{"compound": "Ca3Ni7Cu2", "space_group": "R-3m", "method": "DFT-PBE", "formation energy [eV per atom]": -0.17}